{"compound": "In3AlN2As2", "space_group": "P3m1", "method": "PET-MAD-S 1.6 (machine-learned potential)", "volume [Å^3/atom]": 19.9}
{"compound": "CaBaTi2O6", "space_group": "P4mm", "method": "GGA-PBEsol", "volume [Å^3/atom]": 12.0}